First-principles data

tetragonal Sn$_{3}$Ge$_{2}$C [I$\bar{4}$m2, tetragonal], +1% [001] uniaxial strain by revTPSS -> theoretical band gap 0.0 eV
gamma-triphosphorus pentanitride, 8 GPa by GLLB-SC -> theoretical band gap 5.1 eV; vs experiment: P3N5 (amorphous): optical gap 5.1 eV (film, approximate value)
Cs2ThPbSeS3 [Pm] by PBEsol -> shear modulus (Hill average) 19.81 GPa, Young's modulus (Hill average) 50.53 GPa, Poisson's ratio (Hill average) 0.275, longitudinal speed of sound in a polycrystal 3.339 km/s, transverse speed of sound in a polycrystal 1.860 km/s
Ba2SrMn2O8 [R-3m], +1.5% biaxial strain in the (0001) plane by HSE06 (remark: without LO-TO splitting) -> top optical phonon 895 cm-1
pyrite-type palladium pernitride by HSE06 -> theoretical band gap 0.5 eV
SiGe [P-6m2] by LDA -> volume 21 Å³/atom
trigonal SrNiSeO$_{6}$ [P312, trigonal], 4 GPa by PBEsol (remark: without LO-TO splitting) -> top optical phonon 717 cm-1
Li2ThPbSe4 [P2/m] by PBEsol -> volume 24 Å³/atom